CsLi17Nb18O36 (P-3) by DFT (PBEsol) -> density 5.70 g/cm³, energy above competing phases 21 meV/atom